Crystal & System & Method & Remark & Initial-state O 1s binding-energy shift (relative to its element's mean in the defect-free film) [eV] & Initial-state O 1s binding-energy shift (relative to the same atom without the defect) [eV] \\
\hline
a-Ga2O3 & O atom (bonded to 3 Ga; 3.06 Å from the defect) at an O vacancy (charge 0; the missing O was bonded to 3 Ga; nearest metals Ga at 1.5 Å, Ga at 1.6 Å, Ga at 2.1 Å, Ga at 3.2 Å and Ga at 3.4 Å) & r2SCAN & not checked against measurements; a learned potential made the glass; with the core hole its sign may differ & -0.07 & -0.24 \\
Ga-Zn-O in the amorphous phase (Ga:Zn at. ratio 1:5) & O atom (bonded to 4 Zn; 3.52 Å from the defect) at interstitial H (charge -1; as a hydroxyl; nearest metals Zn at 2.3 Å, Zn at 2.3 Å, Zn at 2.4 Å, Zn at 2.6 Å and Zn at 2.9 Å) & r2SCAN & not checked against measurements; a learned potential made the glass; it may ionize in a larger cell; metals trap two of the electrons, and in HSE06 such forms are almost never as stable as charge +1; includes a lasting rearrangement of the glass; without the cell's charged background, about 0.2 eV higher per unit of positive charge; with the core hole its sign may differ & -0.18 & -0.21 \\
amorphous In-Ga-Zn oxide (In:Ga:Zn = 5:1:3) & O atom (bonded to 3 In and 1 Zn; 2.97 Å from the defect) at an O vacancy (charge 0; the missing O was bonded to 2 In and 2 Zn; nearest metals Zn at 1.5 Å, In at 1.9 Å, In at 2.0 Å, Zn at 2.9 Å and Zn at 3.5 Å) & r2SCAN & not checked against measurements; a learned potential made the glass; the structure isn't a minimum in HSE06; with the core hole its sign may differ & 0.12 & -0.02 \\
a-InGaZnO (In:Ga:Zn = 4:1:1) & O atom (neighbours Ga at 1.83 Å (which has 4 O), In at 2.05 Å (5 O), In at 2.14 Å (5 O); 2.46 Å from the defect) at an O vacancy holding one H (charge +1; as H on metal; the missing O was bonded to 2 In and 1 Ga; nearest metals Ga at 1.7 Å, In at 2.4 Å, In at 2.6 Å, In at 3.3 Å and In at 3.6 Å) & r2SCAN & not checked against measurements; a learned potential made the glass; without the cell's charged background, about 0.2 eV higher per unit of positive charge; with the core hole its sign may differ & 0.43 & 0.51 \\
amorphous In-Ga oxide (In:Ga = 1:2) & O atom (bonded to 1 In and 2 Ga; 3.73 Å from the defect) at an O vacancy (charge 0; the missing O was bonded to 2 In and 2 Ga; nearest metals Ga at 1.5 Å, In at 1.8 Å, In at 2.2 Å, Ga at 2.5 Å and Ga at 3.7 Å) & r2SCAN & not checked against measurements; a learned potential made the glass; with the core hole its sign may differ & 0.06 & -0.18 \\
amorphous In-Ga oxide (In:Ga = 2:1) & O atom (bonded to 2 In and 1 Ga; 2.66 Å from the defect) at an O vacancy holding two H (charge 0; as two H on metals; the missing O was bonded to 4 In; nearest metals In at 2.2 Å, In at 2.2 Å, In at 2.3 Å, In at 2.4 Å and Ga at 3.7 Å) & r2SCAN & not checked against measurements; a learned potential made the glass; with the core hole its sign may differ & -0.11 & -0.01 \\
a-InGaZnO (In:Ga:Zn = 1:2:1) & O atom (neighbours Ga at 1.82 Å (which has 4 O), Ga at 1.87 Å (4 O), In at 2.27 Å (6 O); 2.66 Å from the defect) at an O vacancy (charge +2; the missing O was bonded to 2 Ga and 1 Zn; nearest metals Ga at 2.5 Å, Zn at 2.7 Å, Ga at 2.7 Å, Ga at 2.9 Å and Ga at 3.1 Å) & r2SCAN & not checked against measurements; a learned potential made the glass; without the cell's charged background, about 0.2 eV higher per unit of positive charge; with the core hole its sign may differ & 0.50 & 0.52 \\
a-InGaZnO4 & O atom (bonded to 1 In, 2 Ga and 1 Zn; 2.62 Å from the defect) at interstitial H (charge +1; as a hydroxyl; nearest metals Ga at 2.3 Å, In at 2.5 Å, Zn at 2.5 Å, In at 2.8 Å and In at 3.4 Å) & r2SCAN & not checked against measurements; a learned potential made the glass; includes a lasting rearrangement of the glass; without the cell's charged background, about 0.2 eV higher per unit of positive charge; with the core hole its sign may differ & 0.09 & -0.27 \\